Calculated properties

HfZrO<sub>4</sub> (HZO) (space group Pc), H<sub>i</sub>–Y<sub>Hf</sub> complex, polar orthorhombic phase, Hf and Zr in alternate (001) planes, charge -1, spin 1/2, about C1 symmetry, nucleus: H with 1 O at 1.02 Å, 1 Y at 2.41 Å, 1 Hf at 2.42 Å and 1 Zr at 2.57 Å, part of the defect, 2.57 Å from the atom with the most spin | DD-PBE0 on HSE06 geometries (remark: this charge is never the stable one) | isotropic ¹H hyperfine coupling a: 29.5 MHz | axial ¹H hyperfine coupling b (A∥ = a + 2b): 19.3 MHz | net spin on the atom (in its Voronoi cell): 0.229 electrons
GaP (gallium(III) phosphide), H<sub>i</sub>–Te<sub>P</sub> complex, charge +1, spin 1/2, about Cs symmetry, nucleus: H with 1 P at 1.50 Å, part of the defect, 4.13 Å from the atom with the most spin | r2SCAN on HSE06 geometries (remark: this charge is never the stable one) | isotropic ¹H hyperfine coupling a: 420 MHz | axial ¹H hyperfine coupling b (A∥ = a + 2b): 1.06 MHz | net spin on the atom (in its Voronoi cell): 0.200 electrons